At the DFT-r2SCAN level, the neutral V_{As} defect in AsCuSr in P63/mmc (As-rich) shows an energy of formation of 4.30 eV.
According to DFT-r2SCAN, the neutral V_{Sn} defect in RhSnZr in P-62c (Sn-rich) (remark: ends as Rh on Sn's site beside a vacancy of Rh) has an energy of formation of 2.63 eV.